When BiSb2S3 (space group P3m1) is calculated with revPBE+D3(BJ) (remark: doubtful: it includes the strain energy of another functional's geometry), the E_form is -0.38 eV per atom. We ran DFT (PBEsol) on a sheet of WTe2 (biaxially strained in plane by -0.8%) and found that its density of electronic states g(E) within roughly 0.2 eV on either side of the Fermi level is 0.176 states/eV per atom, its strain energy Es is 2.144 meV atom⁻¹ and its avg. in-plane σ2D (tension > 0) is -1.164 N/m. When GaAlO3 (space group Pm-3m) is calculated with DFT (PBEsol), the density of electronic states g(E) within roughly 0.2 eV on either side of the Fermi level is 0.421 states/eV per atom. When hexagonal K3Sb is calculated with PBE+D3(BJ), the computed energy band gap is 0.43 eV. As measured, it has a band gap of 1.1 eV (hexagonal, n-type photocathode). When TiWSn4 (space group Fdd2) ((001) biaxial strain, ε = +4.5%) is calculated with DFT (PBEsol), the longest W–neighbour distance in the first coordination sphere is 3.002 Å and the ε⊥ (normal to the (001) plane) is -3.021 %. We ran GFN1-xTB (tight binding) on GeSi2N4 (space group P21/m) ((001) biaxial strain, ε = +0.8%) and found that its strain energy Es is 1.375 meV atom⁻¹ and its average in-plane stress (tensile positive) is 2.379 GPa. We ran PET-OMat-S+D3(BJ) (machine-learned potential) on In4Se3S (space group P3m1) (P3m1 ordered phase, 0% dissimilar pairs) and found that its bulk modulus K is 28 GPa. When TaTi4C5 (space group R-3m) (-0.75% biaxial strain in the (0001) plane) is calculated with DFT (PBEsol), the ε⊥ (normal to the (0001) plane) is 0.439 %.